Compound, Space group, Method, Calculated smallest direct gap [eV]
GeHfO3, Pm-3m, HSE, 2.903